optB88-vdW predicts that Y<sub>3</sub>TlZn<sub>2</sub> (P-3m1) has a calculated band gap of 0.00 eV.